Calculated properties

Compound & Space group & Method & Remark & Result \\
\hline
Al3InP3N & P3m1, No. 156 & r2SCAN+D3(BJ) & - & mean atomic volume 18.8 Å³/atom \\
SrVO2 & R-3m & DFT (r2SCAN) & not the ground state & largest local magnetic moment (spin contribution) 2.385 μB \\